First-principles data

Pca2₁ Hf0.5Zr0.5O2 with 6.25% Ca on cation sites, compensated by vacancies on 3.12% of O sites, lattice-matched to the polar phase's (001) plane under -2% biaxial strain, own minimum-energy orientation, cation disorder from a single Hf15Zr15Ca2O62 SQS | HSE06 on r²SCAN+rVV10 geometries (remark: not checked against measurements) | theoretical band gap (counting any defect levels): 5.14 eV
amorphous SiO2 slab bearing 4.1 OH per square nanometer of surface, band of the antisymmetric Si-O stretch of OH bonded to Si (mixed with the bend of OH bonded to Si; one mode per cell) at the reacting site before the step O-H* + (O)2Hf(C5H5)(NMe2)* → (O)3Hf(C5H5)* + HNMe2 (earlier: HfCp(NMe2)3 binds at O-H and loses NMe2 as HNMe2, then the grafted group loses NMe2 as HNMe2 to another O-H), in-plane cell area of 1.5 nm² | r²SCAN+rVV10 (remark: such values missed their lab check in r2SCAN+rVV10; one small patch, and a learned potential made the glass) | harmonic wavenumber: 1039 cm-1
tetragonal niobium phosphide (NbP) (I41md, no. 109), freestanding (112) thin film (t = 0.66 nm), [1-10] transport at 300 K, asymmetrically terminated film of 6 atomic planes, Nb-terminated top side decorated with ordered Cl adatoms at an areal density of 3.4 nm⁻² | RPBE on rescaled r²SCAN geometries (remark: not checked against measurements; functionals differ widely on its moments) | ballistic conductance per width (Fermi level shifted by -0.2 eV): 1.37 G₀/nm | ballistic conductance per width (Fermi level shifted by -0.1 eV): 1.75 G₀/nm | ballistic conductance per width (Fermi level shifted by +0.1 eV): 2.98 G₀/nm | ballistic conductance per width (Fermi level shifted by +0.2 eV): 3.22 G₀/nm
N_O point defect close to the interface of amorphous HfO2 on amorphous InGa3Zn2O8, site in the amorphous InGa3Zn2O8 film, 0.6 Å off interface 1, bonds to 1 gallium, 1 hafnium and 1 zinc | DFT-r2SCAN (remark: one site in one model; includes a wider rearrangement of the stack; not converged with the cell's size; the same calculation in HSE06 missed its lab check) | effective correlation energy U (charge +3): 0.23 eV | effective correlation energy U (charge +2): 0.49 eV | effective correlation energy U (charge +1): 0.13 eV | effective correlation energy U (charge 0): -0.37 eV
Al3V (I4/mmm), interstitial N next to a vacancy of Al, vacancy on the 4d Al site, D022 structure | RPBE (remark: not checked against measurements) | formation energy relative to that of N's most stable site (extreme Al-rich limit, where a native defect costs no energy): 1.80 eV | formation energy relative to that of N's most stable site (extreme V-rich limit, where a native defect costs no energy): 0.39 eV | formation energy relative to that of N's most stable site (chemical potentials midway between their two extremes): 0.74 eV
Ge–H oxidation in GeH2(SiH3)–H (SiGe model cluster) by ClO⁻(aq), 3 additional explicit water molecules, 1 M etchant, single-step oxidation | DLPNO-CCSD(T)/CBS//B3LYP-D4 plus ωB97M-V/SMD solvation (remark: this method missed its lab check) | Gibbs energy of the reactant complex relative to the separated reactants (25 °C): 32.3 kJ/mol | Gibbs energy of the transition state relative to the separated reactants (Ge-O forms, H-O forms, Ge-H breaks and O-Cl breaks, 25 °C): 120.5 kJ/mol | Gibbs energy of the product complex relative to the separated reactants (25 °C): -311.7 kJ/mol
(2×2)-O/Ru(0001) (0.25 ML, hcp hollow), I atom (bonded to H, and to Ru of the surface) of intact adsorbed HI, adsorbed at a surface density of 0.99 × 10¹⁴ per cm² | r²SCAN ΔSCF on r²SCAN+rVV10 geometries (remark: its lab check passed, but had no case like this; at best metastable, as a reacted form is lower) | core-level I 3d5/2 binding energy (from the Fermi level, calibrated to one measured line): 620.76 eV
hydroxylated m-HfO2(-111) (2.3 terminal OH nm⁻², 2.3 bridging OH nm⁻²), reaction O-Ti(OiPr)3* + H2O → O-Ti(OH)(OiPr)2* + iPrOH (co-reactant's ligand exchange; following O-H* + Ti(OiPr)4 → O-Ti(OiPr)3* + iPrOH; the grafted Ti is bonded to two O of the surface), A = 1.31 nm² per surface cell | RPBE//r²SCAN+rVV10 (remark: not checked against measurements) | adsorption energy before reaction (negative if bound): -0.57 eV | reaction energy (from the separated reactants to the separated products): -0.41 eV | reaction energy (from the separated reactants to the adsorbed products, before desorption): 0.90 eV | desorption energy of the gaseous product: -1.31 eV
the reaction Ta(CH3O)4(NH)* → Ta(CH3O)4* + NH* on N-terminated ε-TaN(10-11) | harmonic transition-state theory on rev-vdW-DF2 (remark: this method missed its lab check on barriers) | log10 of the forward rate constant in s⁻¹ (200 °C): 10.4 | log10 of the forward rate constant in s⁻¹ (300 °C): 10.9 | log10 of the forward rate constant in s⁻¹ (400 °C): 11.3 | log10 of the backward rate constant in s⁻¹ (300 °C, per site at unit coverages): 2.3
hexagonal tungsten carbide (WC) (P-6m2, no. 187), WC-type crystal, [-1-123] shear loading on (11-22), cell otherwise free to relax | DFT-r2SCAN | volume change (at 1.4% shear strain): -0.1 % | volume change (at 3.5% shear strain): -0.2 % | volume change (at 7% shear strain): -0.3 % | volume change (at 10.5% shear strain): -0.2 % | volume change (at 14% shear strain): 0.0 % | volume change (at 17.5% shear strain): 0.3 %
a-InGaZnO (In:Ga:Zn = 1:1:2), Ga atom (bonded to 4 O; 3.58 Å from the defect) at interstitial H (charge -1; as H on metal; nearest metals Ga at 1.7 Å, Zn at 2.2 Å, In at 2.2 Å, Zn at 2.8 Å and In at 3.1 Å) | HSE06 on r²SCAN geometries (remark: such values missed their lab check; a learned potential made the glass; usually not the lowest form at this charge) | quadrupole coupling C_Q of ⁷¹Ga: 17.3 MHz
HF-mediated splitting of the In–O bond in the In(OH)2(H2O)-OSi(OH)3 cluster model of indium silicate in aqueous media, 3 additional explicit waters, etchant concentration 1 mol/L, via initial coordination of the entering group to the metal | PBE0-D3(BJ)/SMD//B3LYP-D4 (remark: this method missed its lab check; the change with temperature is unreliable; the metal has fewer neighbors than in many solids, so may react far more easily than its film; the metal may hold too few waters; ωB97M-V's barriers on metals are below measured ones; forms with a further bridge, which can be much lower, were left out) | log10 of the Eyring rate per bond in s⁻¹ (80 °C, 1 mol/L of etchant): 7.5
cubic Cu (Fm-3m, no. 225), substitutional-interstitial Ni-N pair (Ni on the Cu site), separated by 1.80 Å, 4 host atoms adjacent to both, 5 Cu around N, 108-site supercell | DFT-r2SCAN | magnetic moment of Ni: 0.00 μB | magnetic moment of N: 0.00 μB
corundum (Al2O3), Ga–F defect pair (Ga_{Al}–F_{O}), charge 0, spin 1/2, about C1 symmetry, nucleus: O with 3 Al at 1.82 to 1.92 Å and 1 Ga at 1.94 Å, 1.94 Å from the atom with the most spin | r²SCAN on HSE06 geometries (remark: this charge is never the stable one) | quadrupole coupling eQVzz/h of ¹⁷O: 1.98 MHz | net spin on the atom (in its Voronoi cell): 0.095 electrons
atomic O adsorbed on Mo(321) precovered with 3.6 N(CH3)2 per nm², 1.11 nm² cell | optB88-vdW//rev-vdW-DF2 (remark: the same calculation in rev-vdW-DF2 missed its lab check on clean surfaces) | formation energy (against H2O(g) and H2(g)): -1.85 eV | change in adsorption energy from the clean surface (positive if weaker): 0.04 eV
amorphous phase of Ti30Si45N25, quenched from the melt | DFT-PBEsol (remark: a learned potential made the glass) | shortest distance from N to the nearest N: 2.51 Å | shortest distance from N to the nearest Ti: 1.87 Å | shortest distance from N to the nearest Si: 1.69 Å | shortest distance from Ti to the nearest Ti: 2.66 Å | shortest distance from Ti to the nearest Si: 2.40 Å | shortest distance from Si to the nearest Si: 2.30 Å